The (11-20) surface of Sc3Sb2S [P-3m1] (7.8 Å film) was studied in r2SCAN+SOC, where its electron work function equals 3.93 eV.
Y3ZnAl2 [P-3m1] was studied in LDA (VWN), where its theoretical bandgap energy equals 0.00 eV.
Within rVV10, a sheet of Mo3S2Se4 [Cm] (1 layer) is found to have an E_form of -0.62 eV atom⁻¹.
Within DFT-LDA, Li2Ta3N5 [C2/m] is found to have a density of states N(E) averaged over approximately EF ± 0.4 eV of 0.176 states/eV per atom.
Within MACE-MPA-0 (machine-learned potential), an Al-for-Zn substitution (site 1 of 4) in Ti3NbZn8 [P3m1] (1 in 24) is found to have a substitutional energy of -0.42 eV.
Within MACE-MPA-0 (machine-learned potential), Ta2Mn3Ni [P63/mmc] is found to have a cell volume per atom of 13.0 Å³ per atom.
A W-for-Ge substitution (site 2 of 2) in germanium disulfide (GeS2) [Fdd2] (1 in 12) was studied in r2SCANh, where its theoretical E_LUMO − E_HOMO equals 1.220 eV.
Within SevenNet-l3i5 (machine-learned potential), an O-for-C substitution (site 1 of 2) in TaNb2CN2 [P3m1] (1 in 8) is found to have a substitutional energy of -2.11 eV.
Within r2SCAN meta-GGA, Pd3Cu5 [Cmmm] is found to have an a-axis length of 7.028 Å, a lattice parameter b of 7.664 Å, a c-axis length of 3.833 Å, a theoretical density of 10.25 g/cm3, a mean nearest-neighbor separation of 2.574 Å and an average distance from Cu to its 12 nearest neighbors of 2.634 Å.
Within PBEsol+D3(BJ), K2SiP2 [Ibam] is found to have a cell volume per atom of 25.1 Å³ per atom.
Within r2SCAN+D3(BJ)-ATM, the CaNbO3(11-20) surface [R3c] (8.3 Å film) is found to have an electron work function of 3.03 eV.
MnFe3Ni [I4mm] was studied in DFT (PBEsol), where its magnetic moment equals 1.67 μB/atom.
Within HSE06 hybrid DFT, an Ir-for-Zn substitution (site 2 of 3) in Zn3Mo2O9 [P21/m] (1 in 6) is found to have a theoretical max. energy gap near EF of 2.388 eV, a theoretical E_LUMO − E_HOMO of 2.388 eV, a total spin moment ms of the cell of 1 μ_B and a largest single-site spin moment (m_max) of 0.774 μ_B.
Y2Sc3In2N7 [R3m] was studied in r2SCAN meta-GGA, where its a-axis length equals 3.313 Å and its c-axis length equals 55.89 Å.
The (001) surface of PtSbSe [P213] (9.5 Å film) was studied in HSE06 hybrid DFT (remark: doubtful: it includes the strain energy of another functional's geometry), where its surface energy equals 0.34 J/m^2.
In3Ga3N4As2 [Cm] was studied in rev-vdW-DF2, where its density of states N(E) averaged over approximately EF ± 0.4 eV equals 0.086 states/eV per atom.
Within r2SCAN meta-GGA, a neutral Ge vacancy (site 1 of 2) in GeSi7 [R3m] (48-atom cell) is found to have a mean outward displacement of first-shell atoms from the defect site of -0.331 Å and a maximum host-atom displacement of 0.649 Å.
Within DFT (PBEsol), As substituting for Co in C15 TiCo2 [Fd-3m] (1 in 16) is found to have a density of states N(E) averaged over approximately EF ± 0.4 eV of 1.341 states/eV per atom.
Within optPBE-vdW, Ti2CrIr [P4/mmm] is found to have a density of states N(E) averaged over approximately EF ± 0.4 eV of 0.801 states/eV per atom.
Within DFT (PBEsol), a Pb-for-Sn substitution (next to 4 Sn and 2 Te) in Sn3Te [P4/mmm] (1 in 24) is found to have a density of states N(E) averaged over approximately EF ± 0.4 eV of 0.449 states/eV per atom.
the Mg4Au2In(10-11) surface [R-3m] (4.0 Å film) was studied in HSE06 hybrid DFT (remark: doubtful: it includes the strain energy of another functional's geometry), where its surface energy equals 0.86 J/m^2.
Within HSE06 hybrid DFT, the Ti4NbGe3(101) surface [I4/mcm] (4.5 Å film) is found to have a density of states N(E) averaged over approximately EF ± 0.2 eV of 0.619 states/eV per atom.
La3CSb [Pm-3m] was studied in r2SCAN+SOC, where its theoretical bandgap energy equals 0.00 eV.
Within HSE06 hybrid DFT, BaZnIn3 [I4mm] (remark: doubtful: it includes the strain energy of another functional's geometry) is found to have an E_form of -0.43 eV atom⁻¹.